| formula | space group | system | method | remark | result |
|---|---|---|---|---|---|
| tetragonal Ag6 O8 S1 Si1 | I41/amd | - | BSE on r2SCAN | - | linear dichroism in O K-edge XAS 0.90 Mb; energy of the first O K-edge peak below the conduction band minimum (BSE) -0.9 eV |
| Y4InTe3 | Cmmm | - | G0W0@r2SCAN | - | hot-electron lifetime at 2 eV (G0W0) 5.8 fs; electron IMFP at 2 eV (G0W0) 2.3 nm; electron IMFP at 5 eV (G0W0) 0.6 nm; quasihole lifetime at 2 eV from one-shot GW 2.6 fs; hole IMFP at 2 eV (G0W0) 0.8 nm |
| orthorhombic tin arsenide (SnAs2) | Pbam | temperature: 900, bands: hse06, carriers: electrons, doping: 19 | strained cells' stresses (r2SCAN+rVV10) | - | longitudinal modulus M passed to AMSET 43 GPa |
| cubic intermetallic HfTa2Nb | F-43m | - | r2SCAN meta-GGA | - | net spin moment 0.00 Bohr magnetons per atom |
| trigonal Be4 Ge1 O6 | P3 | - | HSE06 hybrid DFT | - | net spin moment 0.00 Bohr magnetons per atom |
| orthorhombic Ir1 P1 Te1 | Pbca | - | HSEsol | - | formation energy per atom -0.70 eV per atom |
| tetragonal intermetallic TiAl7 | P4/mmm | spin-orbit: if heavy | anisotropic Eliashberg theory in r2SCAN | - | superconducting transition temperature from anisotropic Eliashberg theory in r2SCAN, including any correction for spin-orbit coupling 4.7 K |
| fcc Zr2Ni | - | - | r2SCAN meta-GGA | - | net spin moment 0.00 Bohr magnetons per atom |
| tetragonal F4 Li1 Mo1 O1 | P4/n | - | r2SCAN+U+rVV10 | - | D_calc 3.79 g/cm^3; energy relative to competing phases -5 meV atom⁻¹ |
| stannite Cu2ZnSiS4 | I-42m | (001) surface | r2SCAN meta-GGA | - | specific surface energy 0.51 J m⁻² |
| SnBi3Sb6 | R-3m | - | r2SCAN+rVV10 | - | D_calc 7.48 g/cm^3; energy relative to competing phases 14 meV atom⁻¹; atomization energy per atom 2.79 eV per atom; electronic density of states at the Fermi level N(E_F) 0.21 per eV per atom |
| hexagonal As1 K1 Mg1 O4 | P63 | - | r2SCAN meta-GGA | - | average volume per atom 16.0 Å^3/atom |
| orthorhombic calcium gallium oxide (CaGa2O4) | Pnma | temperature: 300 | HSE06 hybrid DFT | - | c-axis κ_l at T = 300 K obtained by solving the BTE at the HSE06 level 6.25 W/mK |
| tetragonal barium mercury zinc telluride (BaHg2ZnTe4) | I-42m | - | r2SCAN+rVV10 | - | net spin moment 0.00 Bohr magnetons per atom |
| rhombohedral magnesium vanadium oxide (Mg4VO5) | R-3m | temperature: 300 | r2SCAN+U | without scattering by spins | largest eigenvalue of κ_lat (r2SCAN+U, phonon BTE, T = 300 K) 30.40 W/mK; directionally averaged isotopically pure lattice thermal conductivity κ_lat at 300 K from the Boltzmann transport equation with r²SCAN+U 28.76 W/mK; r2SCAN+U phonon thermal conductivity in the a direction at 300 K from Boltzmann transport theory 30.40 W/mK; κ_lat,b (300 K, BTE, r²SCAN+U) 30.40 W/mK; phonon thermal conductivity in the c direction at 300 K from the BTE with r2SCAN+U force constants 17.91 W/mK |
| monoclinic F12 Mo5 N12 Ni3 Si6 | Pm | - | r2SCAN+rVV10 | - | formation energy per atom -1.68 eV per atom |